orthorhombic MnFe3PtPd (Pmm2) / PET-OMat-S (machine-learned potential) / formation energy from the elements -0.1 eV/atom
In3Ga4P6As (R3m) / DFT-PBEsol / formation energy from the elements -0.3 eV/atom
1T-VS2 (P-3m1) / RPA@PBEsol (remark: doubtful: it includes the strain energy of another functional's geometry) / formation energy from the elements -1.0 eV/atom
Ag2HgSnS2Te2 (Fmm2) / DFT-PBEsol / formation energy from the elements -0.1 eV/atom
tetragonal LaIr2Ga2 (I4/mmm) / DFT-HSE06 / formation energy from the elements -0.9 eV/atom
orthorhombic Cu2BiSbS2F4 (Amm2) / DFT-PBEsol / formation energy from the elements -1.3 eV/atom
trigonal NiAgCu2In2 (P3m1) / DFT-PBEsol / formation energy from the elements 0.0 eV/atom
trigonal MgSc2SnO6 (P-3m1) / r2SCAN+D3(BJ) / formation energy from the elements -2.9 eV/atom
orthorhombic Y6CdIn5 (Cmmm) / DFT-r2SCAN / formation energy from the elements -0.6 eV/atom
Sc5Sb4S (I4/m) / DFT-r2SCAN / formation energy from the elements -1.3 eV/atom
tetragonal Hf5Os4Co (P4/mmm) / DFT-r2SCAN / formation energy from the elements -0.7 eV/atom
trigonal Sn2GeTe6 (P-3m1) / vdW-DF3-opt1 / formation energy from the elements -0.1 eV/atom
tetragonal LiAgIn2Se4 (I-4) / DFT-PBEsol / formation energy from the elements -0.6 eV/atom
ScMo2B6 (P6/mmm) / r2SCAN+rVV10 / formation energy from the elements -0.6 eV/atom
monoclinic Cd2SnGeP3As (Pc) / DFT-PBEsol / formation energy from the elements 0.0 eV/atom
tetragonal LaNiGa5 (P4/mmm) / DFT-PBEsol / formation energy from the elements -0.5 eV/atom